DFT-PBEsol predicts that the band of the bend of CH bonded to two C (mixed with the C-C stretch of CH bonded to two C; antisymmetric deformation of CH3 bonded to C; the highest in wavenumber of 7 such; one mode per cell) at the reacting site after the step O-H* + Hf(MeCp)2Me(OMe) → O-Hf(MeCp)2(OMe)* + CH4 on hydroxylated α-Al<sub>2</sub>O<sub>3</sub>(0001) surface with 15.3 bridging OH groups per nm² (supercell cross-section 1.4 nm²) (remark: such values missed their lab check in r2SCAN+rVV10; the product may have lower forms) has a harmonic frequency of 1379 1/cm.

r2SCAN+rVV10 predicts that the band of the rock of CH3 bonded to Si (the 3rd highest in wavenumber of 3 such; one mode per cell) at the reacting site before the step O-SiMe3* + Al2Me6 → O-Al2Me5* + SiMe4 (earlier: SiMe3(NMe2) binds at O-H and loses NMe2 as HNMe2) on hydroxylated α-cristobalite SiO<sub>2</sub>(101) (single silanols, 4.9 OH/nm²) (supercell cross-section 1.6 nm²) (remark: such values missed their lab check in r2SCAN+rVV10) has a harmonic frequency of 665 1/cm and a harmonic vibrational frequency upon H-to-D isotopic substitution of 501 1/cm.

HSE06 at r2SCAN's lattice gives a tungsten–oxygen defect pair (W<sub>Hf</sub>–O<sub>i</sub>) in ordered Hf<sub>0.5</sub>Zr<sub>0.5</sub>O<sub>2</sub> (space group Pc) (polar orthorhombic phase, Hf and Zr in alternate (001) planes, charge 0, at a 3-fold site of O, C1 symmetry, local vibrational mode: the 2nd highest of 2, mostly of atoms other than the defect's O) (remark: its lab check passed, but had no case like this; may lie within the host's longitudinal optical band) a harmonic vibrational frequency of 821 1/cm.

DFT-r2SCAN gives Ga on Si's site next to P on Ge's site in zinc-blende SiGe (space group F-43m) (an ordered alloy, charge 0, C3v symmetry, local vibrational mode: the 4th highest of 4, 2-fold degenerate, in a phonon gap) (remark: its lab check passed, but had no case like this) a harmonic vibrational frequency of 251 1/cm.

DFT-r2SCAN predicts that a boron–fluorine defect pair (B<sub>Ga</sub>–F<sub>i</sub>) in α-GaN (charge -1, C3v symmetry, local vibrational mode: the 5th highest of 7, 2-fold degenerate) (remark: may lie within the host's longitudinal optical band) has a harmonic vibrational frequency of 761 1/cm and a harmonic local-mode frequency with boron-10 substituted for the defect's boron-11 atom of 777 1/cm.

rev-vdW-DF2 gives the band of the Ga-O stretch of OH bonded to Ga (one mode per cell) at the reacting site before the step O-H* + O-SiMe2(NMe2)* → (O)2SiMe2* + HNMe2 (earlier: SiMe2(NMe2)2 binds at O-H and loses NMe2 as HNMe2) on amorphous InGaZnO<sub>4</sub> slab bearing 6.9 OH per square nanometer of surface (supercell cross-section 1.2 nm²) (remark: such values missed their lab check in r2SCAN+rVV10; one small patch, and a learned potential made the glass) a harmonic frequency of 582 1/cm.

r2SCAN+rVV10 predicts that the band of the Hf-Cl stretch of Cl bonded to Hf (one mode per cell) at the reacting site after the step HfCl4 → HfCl3* + Cl* on pristine (010) face of beta-Ga<sub>2</sub>O<sub>3</sub> (supercell cross-section 1.4 nm²) (remark: such values missed their lab check in r2SCAN+rVV10; other bonds also changed, which the equation doesn't show; the product may have lower forms) has a harmonic frequency of 394 1/cm.

rev-vdW-DF2 predicts that the band of the Ru-C stretch of CH bonded to two C and Ru (mixed with the antisymmetric Hf-O stretch of O bonded to three Hf and Ru; symmetric Hf-O stretch of O bonded to two Hf and Ru; one mode per cell) at the reacting site after the step O-H* + RuCp2 → O-Ru(C5H5)* + CpH on OH-covered monoclinic HfO<sub>2</sub>(-111) (2.3 terminal OH nm⁻², 2.3 bridging OH nm⁻²) (supercell cross-section 1.3 nm²) (remark: such values missed their lab check in r2SCAN+rVV10; the product may have lower forms; less sure, as it couples to atoms that were held) has a harmonic frequency of 436 1/cm.

r2SCAN+rVV10 predicts that the band of the O-H stretch of weakly hydrogen-bonded OH bonded to Hf and two La (one mode per cell) at the reacting site after the step O-H* + HfCl4 → O-HfCl3* + HCl on hexagonal La<sub>2</sub>O<sub>3</sub>(0001) hydroxylated to 10.0 OH groups per nm² (supercell cross-section 1.2 nm²) (remark: such values missed their lab check in r2SCAN+rVV10; one of several forms of this termination; the product may have lower forms) has a harmonic frequency of 3695 1/cm and a harmonic vibrational frequency upon H-to-D isotopic substitution of 2687 1/cm.

PBEsol at r2SCAN's lattice predicts that a calcium–silicon defect pair (Ca<sub>Al</sub>–Si<sub>Al</sub>) in wurtzite AlN (charge +1, C1 symmetry, local vibrational mode: the only one, mainly a stretch of N-Si) (remark: may lie within the host's longitudinal optical band) has a harmonic vibrational frequency of 899 1/cm.

DFT-r2SCAN gives a boron–oxygen defect pair (B<sub>C</sub>–O<sub>C</sub>) in β-SiC (3C polytype, charge +1, Cs symmetry, local vibrational mode: the only one, mainly a stretch of Si-B) (remark: may lie within the host's longitudinal optical band) a harmonic vibrational frequency of 975 1/cm and a harmonic local-mode frequency with boron-10 substituted for the defect's boron-11 atom of 1007 1/cm.

rev-vdW-DF2 gives the band of the antisymmetric deformation of CH3 bonded to In and Mo (the lower in wavenumber of 2 such; one mode per cell) at the reacting site after the step InMe3 → InMe2* + Me* on pristine Mo(110) (supercell cross-section 1.1 nm²) (remark: such values missed their lab check in r2SCAN+rVV10; the product may have lower forms) a harmonic frequency of 1256 1/cm.

DFT-PBEsol predicts that the band of the C-C stretch of CH3 bonded to C (mixed with the antisymmetric Si-N stretch of NH bonded to two Si; the higher in wavenumber of 2 such; one mode per cell) at the reacting site after the step Ru(dmbd)(CO)3 → Ru(dmbd)(CO)2* + CO (dmbd = 2,3-dimethylbutadiene) on β-Si<sub>3</sub>N<sub>4</sub>(0001) surface terminated with 6.0 NH<sub>2</sub> and 6.0 NH per nm² (supercell cross-section 1.5 nm²) (remark: such values missed their lab check in r2SCAN+rVV10; the product may have lower forms) has a harmonic frequency of 907 1/cm.

DFT-PBEsol predicts that the band of the bend of SiH bonded to two Cl and Si (2 modes per cell) at the reacting site after the step SiHCl3(g) → SiHCl2* + Cl* (at two neighbouring top atoms (bare Si and bare Si)) on otherwise H-covered Si(111) (1.2 nm² cell) (remark: the product may have lower forms) has a harmonic vibrational frequency (intensity-weighted average) of 724 1/cm.

PBEsol at r2SCAN's lattice gives interstitial F next to interstitial H in CaF2 (space group Fm-3m) (charge 0, C3v symmetry, local vibrational mode: the 3rd highest of 4) a harmonic vibrational frequency of 538 1/cm.

r2SCAN+rVV10 predicts that a gain peak (mostly the Mo-O stretch of O bonded to Mo) in the infrared difference spectrum (after less before, reacting groups only, field normal to the surface, 20 cm-1 line width) of the step MoO2Cl2 → MoO2Cl* + Cl* on pristine anatase TiO<sub>2</sub>(101) surface (supercell cross-section 1.2 nm²) (remark: such values missed their lab check in r2SCAN+rVV10; the product may have lower forms) has a harmonic frequency of 1039 1/cm.

PBEsol at r2SCAN's lattice predicts that C on O's site next to La on Zr's site in monoclinic ZrO2 (space group P21/c) (charge +3, at a 3-fold site of O, C1 symmetry, local vibrational mode: the 3rd highest of 3) (remark: its lab check passed, but had no case like this; the structure may be metastable in r2SCAN) has a harmonic vibrational frequency of 833 1/cm.

HSE06 at r2SCAN's lattice predicts that an oxygen atom occupying an antimony lattice site (O<sub>Sb</sub>) in cubic GaSb (charge +1, C3v symmetry, local vibrational mode: the highest of 3, 2-fold degenerate) has an ω<sub>harm</sub> (64-site cell, 1 k-point) of 366 1/cm.

r2SCAN+rVV10 predicts that the band of the Rh-O stretch of O bonded to Mo and Rh (2 modes per cell) at the reacting site after the step MoO2Cl2 → MoO2Cl* + Cl* on pristine Rh(111) (supercell cross-section 1.0 nm²) (remark: such values missed their lab check in r2SCAN+rVV10; the product may have lower forms) has a harmonic vibrational frequency (intensity-weighted average) of 373 1/cm.

PBEsol at r2SCAN's lattice predicts that a vacancy–hydrogen defect pair (V<sub>Zn</sub>–H<sub>i</sub>) in sphalerite ZnTe (charge -1, C3v symmetry, local vibrational mode: the highest of 2, mainly a stretch of Te-H) has an ω<sub>harm</sub> (64-site cell, 1 k-point) of 1834 1/cm.

r2SCAN+rVV10 gives the band of the rock of AsH2 bonded to Si (one mode per cell) at the reacting site after the step AsH3(g) → AsH2* + H* (at the two atoms of one dimer (bare Si and bare Si)) on clean 2×1-reconstructed Si<sub>0.25</sub>Ge<sub>0.75</sub>(001) surface (supercell cross-section 2.5 nm²) (remark: the product may have lower forms) a harmonic frequency of 631 1/cm and a harmonic vibrational frequency upon H-to-D isotopic substitution of 462 1/cm.

r2SCAN+rVV10 predicts that the band of the symmetric Ru-B stretch of B bonded to three Ru (one mode per cell) at the reacting site after the step BH3 → BH2* + H* on bare Ru(0001) (1.0 nm² cell) (remark: such values missed their lab check in r2SCAN+rVV10; the product may have lower forms) has a harmonic frequency of 550 1/cm and a harmonic vibrational frequency upon H-to-D isotopic substitution of 539 1/cm.

RPBE predicts that a fluorine–oxygen defect pair (F<sub>i</sub>–O<sub>i</sub>) in diamond-cubic Ge (at the measured lattice, charge +1, Cs symmetry, local vibrational mode: the 2nd highest of 4) has an ω<sub>harm</sub> (64-site cell, 1 k-point) of 525 1/cm.

DFT-r2SCAN predicts that interstitial C in C (space group Fd-3m) (charge -2, Cs symmetry, local vibrational mode: the 2nd highest of 3 found about its light atoms) (remark: the structure may be metastable in r2SCAN) has a harmonic vibrational frequency of 1607 1/cm, a harmonic wavenumber ν̃ with the defect's carbon-12 atom replaced by carbon-13 of 1597 1/cm and a harmonic vibrational frequency with carbon-13 substituted for carbon-12 at a neighboring site 1.33 Å from the defect's carbon atom of 1573 1/cm.